First-principles data

| compound | symmetry | system | functional | γ_surf [J/m2] |
|---|---|---|---|---|
| rhombohedral sodium silver iodide Na4AgI5(11-20) slab | #166 | 4.5 Å thick layer | DFT (PBEsol) | 0.17 |